## MgAg (No. 166), (10-10)-oriented surface, film 6.1 angstroms in thickness
GGA-PBEsol results
mean distance to the nearest neighbour: 2.790 Å
distance between the film's outermost nuclei: 5.231 Å
shortest distance between two atoms: 2.757 Å

## KMo3Te3 (No. 176), (0001)-oriented surface, film 4.6 angstroms in thickness
GGA-PBEsol results
mean distance to the nearest neighbour: 2.759 Å
distance between the film's outermost nuclei: 2.494 Å
shortest distance between two atoms: 2.562 Å

## ZrNb3 (Cmmm), (100) surface, 11.5 Å film
GGA-PBEsol results
mean distance to the nearest neighbour: 2.746 Å
distance between the film's outermost nuclei: 10.11 Å
shortest distance between two atoms: 2.641 Å

## AlZr (No. 187), (11-20)-oriented surface, film 9.2 angstroms in thickness
GGA-PBE results
mean distance to the nearest neighbour: 2.844 Å
distance between the film's outermost nuclei: 7.668 Å
shortest distance between two atoms: 2.763 Å

## ordered ZnSe0.8Te0.2 (No. 119), (100)-oriented surface, film 6.2 angstroms in thickness
GGA-PBE results
mean distance to the nearest neighbour: 2.459 Å
distance between the film's outermost nuclei: 4.722 Å
shortest distance between two atoms: 2.427 Å

## ordered K0.8Na0.2Cl (No. 166), (11-20)-oriented surface, film 4.4 angstroms in thickness
GGA-PBE results
mean distance to the nearest neighbour: 2.898 Å
distance between the film's outermost nuclei: 2.164 Å
shortest distance between two atoms: 2.664 Å

## ScTaGaAl (No. 25), (110)-oriented surface, film 9.4 angstroms in thickness
GGA-PBEsol results
mean distance to the nearest neighbour: 2.731 Å
distance between the film's outermost nuclei: 7.599 Å
shortest distance between two atoms: 2.597 Å

## MgZnO2 (P3m1), (11-20) surface, 8.2 Å film
GGA-PBEsol results
mean distance to the nearest neighbour: 1.923 Å
distance between the film's outermost nuclei: 6.575 Å
shortest distance between two atoms: 1.866 Å

## RhCo (No. 38), (010)-oriented surface, film 5.5 angstroms in thickness
GGA-PBEsol results
mean distance to the nearest neighbour: 2.450 Å
distance between the film's outermost nuclei: 3.737 Å
shortest distance between two atoms: 2.375 Å

## PbBi (No. 123), (110)-oriented surface, film 12.5 angstroms in thickness
GGA-PBE results
mean distance to the nearest neighbour: 3.429 Å
distance between the film's outermost nuclei: 9.918 Å
shortest distance between two atoms: 3.333 Å

## L10 titanium aluminide, (110)-oriented surface, film 12.0 angstroms in thickness
GGA-PBE results
mean distance to the nearest neighbour: 2.799 Å
distance between the film's outermost nuclei: 9.932 Å
shortest distance between two atoms: 2.786 Å

## TiSi (Cmmm), (100) surface, 3.6 Å film
LDA results
mean distance to the nearest neighbour: 2.643 Å
distance between the film's outermost nuclei: 1.989 Å
shortest distance between two atoms: 2.643 Å

## WMo3O12 (Amm2), sheet, 1 layer
r2SCAN+rVV10 results
mean distance to the nearest neighbour: 1.794 Å
height between the outermost atoms: 6.363 Å
lattice constant a: 3.749 Å
lattice constant b: 7.440 Å

## Mg2HgZnTe4 (R3m), (11-20) surface, 9.1 Å film
GGA-PBE results
mean distance to the nearest neighbour: 2.730 Å
distance between the film's outermost nuclei: 7.717 Å
shortest distance between two atoms: 2.616 Å

## GaAl (R-3m), (10-10) surface, 8.4 Å film
GGA-PBE results
mean distance to the nearest neighbour: 2.793 Å
distance between the film's outermost nuclei: 7.527 Å
shortest distance between two atoms: 2.757 Å

## RuCS (No. 31), (100)-oriented surface, film 5.7 angstroms in thickness
GGA-PBE results
mean distance to the nearest neighbour: 1.849 Å
distance between the film's outermost nuclei: 5.033 Å
shortest distance between two atoms: 1.761 Å

## AlBP2 (No. 156), (11-20)-oriented surface, film 13.9 angstroms in thickness
GGA-PBEsol results
mean distance to the nearest neighbour: 2.057 Å
distance between the film's outermost nuclei: 13.13 Å
shortest distance between two atoms: 1.915 Å

## Co5Pt (No. 10), (001)-oriented surface, film 18.4 angstroms in thickness
GGA-PBEsol results
mean distance to the nearest neighbour: 2.446 Å
distance between the film's outermost nuclei: 16.40 Å
shortest distance between two atoms: 2.408 Å

## chalcopyrite copper aluminum disulfide (No. 122), (110)-oriented surface, film 5.7 angstroms in thickness
GGA-PBE results
mean distance to the nearest neighbour: 2.237 Å
distance between the film's outermost nuclei: 4.401 Å
shortest distance between two atoms: 2.184 Å

## SrCd2As2 (No. 164), (0001)-oriented surface, film 22.0 angstroms in thickness
GGA-PBEsol results
mean distance to the nearest neighbour: 2.768 Å
distance between the film's outermost nuclei: 19.66 Å
shortest distance between two atoms: 2.614 Å

## magnesium metastannate (MgSnO3), slab cut parallel to the (0001) plane, roughly 10 Å in thickness, outermost Mg sites occupied by Zn
GGA-PBE results
mean distance to the nearest neighbour: 2.006 Å
height between the outermost atoms: 7.487 Å
distance from a replaced site to the nearest atom of the rest of the film: 1.903 Å

## HfTaSn2S8 (No. 10), 2D sheet, 2-layer
PBE+D3(BJ) results
mean distance to the nearest neighbour: 2.508 Å
height between the outermost atoms: 8.936 Å
mean spacing of the layers: 5.781 Å

## In2NP (No. 156), (11-20)-oriented surface, film 7.8 angstroms in thickness
GGA-PBE results
mean distance to the nearest neighbour: 2.227 Å
distance between the film's outermost nuclei: 6.945 Å
shortest distance between two atoms: 2.081 Å

## InGa2As3 (No. 156), (11-20)-oriented surface, film 4.1 angstroms in thickness
GGA-PBEsol results
mean distance to the nearest neighbour: 2.447 Å
distance between the film's outermost nuclei: 2.841 Å
shortest distance between two atoms: 2.411 Å

## ReMoS2Se2 (C2/m), sheet, 1 layer
PBE+D3(BJ) results
mean distance to the nearest neighbour: 2.431 Å
height between the outermost atoms: 3.453 Å
lattice constant a: 3.148 Å
lattice constant b: 5.574 Å

## HfZr2S6 (No. 12), 2D sheet, 2-layer
PBE+D3(BJ) results
mean distance to the nearest neighbour: 2.549 Å
height between the outermost atoms: 8.681 Å
mean spacing of the layers: 5.759 Å

## orthorhombic MnP (Pnma), (100) surface, 10.4 Å film
GGA-PBE results
mean distance to the nearest neighbour: 2.283 Å
distance between the film's outermost nuclei: 9.841 Å
shortest distance between two atoms: 2.271 Å

## cubic scandium nitride, (001)-oriented surface, film 11.3 angstroms in thickness
GGA-PBE results
mean distance to the nearest neighbour: 2.209 Å
distance between the film's outermost nuclei: 8.936 Å
shortest distance between two atoms: 2.185 Å

## ordered Cd0.8Zn0.2S0.4Se0.6 (No. 44), (100)-oriented surface, film 8.3 angstroms in thickness
GGA-PBEsol results
mean distance to the nearest neighbour: 2.442 Å
distance between the film's outermost nuclei: 6.953 Å
shortest distance between two atoms: 2.255 Å

## indium monosulfide (InS) (No. 194), 2D sheet, 4-layer
PBE+D3(BJ) results
mean distance to the nearest neighbour: 2.535 Å
height between the outermost atoms: 29.38 Å
mean spacing of the layers: 8.069 Å

## WSeTe (P63mc), sheet, 4 layers
PBE+D3(BJ) results
mean distance to the nearest neighbour: 2.604 Å
height between the outermost atoms: 23.44 Å
mean spacing of the layers: 6.641 Å

## wurtzite InSb (P63mc), (11-20) surface, 9.4 Å film
GGA-PBE results
mean distance to the nearest neighbour: 2.847 Å
distance between the film's outermost nuclei: 7.560 Å
shortest distance between two atoms: 2.831 Å